Calculated properties

beta-Si3N4 (0001) with 6.0 OH and 6.0 NH groups per nm², reaction Hacac → acac* + H* (by O-H scission, opening one of the surface's Si-N bonds; Hacac = acetylacetone (enol)), 1.50 nm² supercell, gas pressure 10 Pa by transition-state theory on r2SCAN+rVV10 (remark: this method missed its lab check on sticking probabilities; the product can fall back, so it assumes a further step that takes 1 s; the slab has a lower form; with estimated vibrations) -> common logarithm of the net per-site reaction rate in s⁻¹ at 150 °C, competition from other reactions ignored -23.3, common logarithm of the net per-site reaction rate in s⁻¹ at 250 °C, competition from other reactions ignored -21.6, common logarithm of the net per-site reaction rate in s⁻¹ at 350 °C, competition from other reactions ignored -20.5, common logarithm of the net per-site reaction rate in s⁻¹ at 450 °C, competition from other reactions ignored -19.6